Computed values

ωB97X-D3(BJ) gives gaseous SiF3(acac)⁻ (doublet, anion of: (acetylacetonato)trifluorosilane) a shortest Si-F distance (center to ligand) of 1.634 Å, a longest Si-F distance (center to ligand) of 1.671 Å, a shortest Si-O distance (center to ligand) of 1.691 Å, a longest Si-O distance (center to ligand) of 1.771 Å, a smallest F-Si-F angle of 89 degrees and a largest F-Si-F angle of 119 degrees.

r²SCAN+rVV10 gives a free-standing (011) film of 8 cation layers cut from non-polar orthorhombic (Pbcn) HfO2 (indexed on a 4.9 × 5.7 × 5.2 Å cell, bare) (remark: not checked against measurements) a surface energy (mean of both faces) of 2.07 J/m², an energy relative to the bulk monoclinic (P21/c) phase of 732.5 meV per cation, an energy of the crystal that it was cut from relative to the bulk monoclinic (P21/c) phase of 120.4 meV per cation and a magnitude of the difference between its faces' vacuum levels of 0.00 eV.

r²SCAN+rVV10 on rev-vdW-DF2 geometries predicts that an ordered monolayer of the sulfonic acid C10H5F17O3S (R-SO3H → RSO3* + H*, R = 1H,1H,2H,2H-perfluorodecyl, H* on a surface anion) on bare monoclinic WO3(001) (3.69 molecules per nm², 2 per cell) (remark: not checked against measurements; protons moved, so the layer isn't quite the equation's product) has a reaction energy per molecule (from the uncoated surface and the gas, negative if favourable) of -2.34 eV.

r²SCAN predicts that Ge (Fd-3m, #227) ([100] tensile test under a steady hydrostatic tensile preload of 2 GPa, otherwise free to deform, stress and strain zeroed after preloading) has a distance between the Ge-Ge neighbours that the load stretches most (at 27.5% tensile strain) of 2.682 Å, a distance between the Ge-Ge neighbours that the load stretches most (at 30% tensile strain) of 2.697 Å and a distance between the Ge-Ge neighbours that the load stretches most (at 32.5% tensile strain) of 2.707 Å.

HSE06 ΔSCF on r²SCAN+rVV10 geometries gives a surface Zn atom (bonded to 2 O, and to C of the adsorbate; 2.9 Å below the adsorbate-free surface's top heavy atom) beside intact adsorbed hexafluorobutadiene on bare amorphous InGaZnO4 (coverage 0.86 per nm²) (remark: its lab check passed, but had no case like this; one small patch, and a learned potential made the glass; a bond of the surface opens) a core-level Zn 2p3/2 binding-energy shift (relative to the substrate's own line) of 0.45 eV.

HSE06 + Boltzmann transport with a constant mean free path predicts that Ir7Sc4Ge6 (Im-3m, #229) (r2SCAN-optimized geometry) (remark: the same calculation in r2SCAN missed its lab check) has an ordinary weak-field Hall coefficient at 295 K (negative if electron-like) of -1.14 ×10⁻¹⁰ m³/C.

transition-state theory on rev-vdW-DF2//r²SCAN+rVV10 predicts that the reaction O-H* + Si3H8 → O-SiH(SiH3)2* + H2 on amorphous Al2O3 surface bearing 7.2 OH groups per nm² (A = 1.11 nm², P = 10 Pa) (remark: this method missed its lab check on sticking probabilities; a higher saddle may lie on the way; includes a surface proton's move; one patch of a glass that a learned potential made; other bonds change too; the slab has a lower form) has a log10 of the net rate per site in s⁻¹, ignoring competing reactions (150 °C) of -4.2, a log10 of the net rate per site in s⁻¹, ignoring competing reactions (250 °C) of -3.7, a log10 of the net rate per site in s⁻¹, ignoring competing reactions (350 °C) of -3.4 and a log10 of the net rate per site in s⁻¹, ignoring competing reactions (450 °C) of -3.1.

HSE06-D3(BJ)//r²SCAN+rVV10 with a ωB97M-V cluster correction gives the reaction O-WCl4* + GeH4 → O-WHCl3* + GeH3Cl (ligand swap with a co-reactant; following O-H* + WCl5 → O-WCl4* + HCl; the grafted W is bonded to one O and one OH of the surface) on α-cristobalite SiO2(101) with 4.9 single silanols per nm² (1.63 nm² cell) (remark: not checked against measurements) an activation barrier (from the adsorbed state) of 0.91 eV, a transition-state energy (relative to the separated reactants) of 0.59 eV and a reverse barrier (from the adsorbed products) of 0.69 eV.